formula & space group & method & result \\
\hline
Ho3Ni6Ga2 & Im-3m & r2SCAN & CIELAB lightness L* 85; CIE a* -2; yellowness (b*) 12; colour coordinate C* (CIELAB) 12 \\
K2ThBr8 & C2/m, monoclinic & r2SCAN+rVV10 & energy above the convex hull 70 meV/atom; cohesion energy 3.40 eV atom⁻¹; D_calc 3.70 g/cm3; SOC-corrected formation energy -1.572 eV atom⁻¹ \\
La5Cu2Bi & I4/mcm & r2SCAN & cell volume per atom 30.1 Å³/atom \\
NaTl(BF4)2 & P-3, trigonal & r2SCAN shifted to the HSE06 gap+SOC & n(0) 1.43; ε_∞ 2.05; optical constant n at 589 nm 1.44; long-wavelength refractive-index anisotropy 0.002; birefringence at a wavelength of 589 nm 0.002; Abbe number V_d 54 \\
CaYGaGe & Amm2 & r2SCAN & Ca-3d N(E_F) per eV per Ca atom 0.46; Y-4d N(E_F) per eV per Y atom 0.92; Ga-4s N(E_F) per eV per Ga atom 0.018; Ga-4p N(E_F) per eV per Ga atom 0.37; Ge-4s N(E_F) per eV per Ge atom 0.014; Ge-4p N(E_F) per eV per Ge atom 0.13 \\
Sr3Rh2Pd2Sb4 & P-3m1 & r2SCAN+rVV10 & Fermi-level DOS including spin-orbit effects 0.51 per eV per atom \\
CaIn2Sn & P4/mmm, tetragonal & r2SCAN & cell volume per atom 26.1 Å³/atom \\
SrMgAg & Pnma, orthorhombic & r2SCAN & CIELAB lightness L* 89; CIE a* -1; yellowness (b*) 1; colour coordinate C* (CIELAB) 1 \\
NbRuPd & C2/m & r2SCAN & 450 nm reflectance 59 %; 550 nm reflectance 60 %; 633 nm reflectance 62 %; 650 nm reflectance 62 % \\
CrRh2Ir & Ama2 & r2SCAN & maximum spin moment within an atomic sphere 2.40 μB; altermagnetic stabilisation energy, min E_other − min E_AM -32 meV per magnetic atom \\
LaPdAuGa2 & P4/nmm, tetragonal & r2SCAN & occupation n_5d per Au atom 9.5; occupied Au 5d band center relative to the Fermi level -5.35 eV; occupation n_4s per Ga atom 1.2; occupied Ga 4s band center relative to the Fermi level -6.55 eV; occupation n_4p per Ga atom 2.2; occupied Ga 4p band center relative to the Fermi level -2.90 eV \\
L12 Pt3Cu & Pm-3m, cubic & r2SCAN & average net Bader charge per Pt atom -0.17 e; average net Bader charge per Cu atom 0.51 e \\
TaNiPt6 & Fmmm, orthorhombic & r2SCAN & formation enthalpy -0.40 eV atom⁻¹ \\
Ba4SrBi3O12 & C2/m, monoclinic & r2SCAN & calculated E_gap 0.00 eV \\
SrCu2Al & R3m, rhombohedral & r2SCAN & nearest-neighbour spacing d(Cu–Cu) 2.46 Å; minimum Cu–Al interatomic distance 2.49 Å; minimum Sr–Cu interatomic distance 3.14 Å \\
dichloroquinacridone (C20H10Cl2N2O2) & P-1, triclinic & r2SCAN+rVV10 & occupation n_2p per C atom 2.6; VBM-referenced center of mass of the occupied C 2p partial DOS -5.54 eV; occupation n_1s per H atom 0.6; VBM-referenced center of mass of the occupied H 1s partial DOS -6.79 eV; occupation n_2p per O atom 4.7; VBM-referenced center of mass of the occupied O 2p partial DOS -3.71 eV \\